Computed values

Compound  Space group  Method  Remark  top zone-centre optical mode [cm-1]
Pd5Ir  P-6m2  PBEsol  without LO-TO splitting  221
Ni7Pt3  C2/m  MEAM (force field)  without LO-TO splitting  268
Ru2WSi  P4/mmm  MACE-MPA-0 (machine-learned potential)  without LO-TO splitting  281
TiIn2F6  C2/m  PBEsol  without LO-TO splitting  574